A surface O atom (bonded to H and Si, and to Hf of the adsorbate; donating an H bond to O; level with the adsorbate-free surface's top heavy atom) beside the adsorbed product of the step O-HfCl3* + H2S → O-HfCl2(SH)* + HCl (earlier: HfCl4 binds at O-H and loses Cl as HCl) on SiO2(101) (α-cristobalite, single SiOH: 4.9 nm⁻²) (adsorbed at an areal density of 0.61/nm²) was studied in r2SCAN+rVV10 (remark: the product may have lower forms), where its O–H bond length equals 0.98 Å, its O–Si bond length equals 1.68 Å, its length of the O-Hf bond to the adsorbed species equals 2.35 Å and its H···acceptor distance of the hydrogen bond donated to O equals 2.27 Å.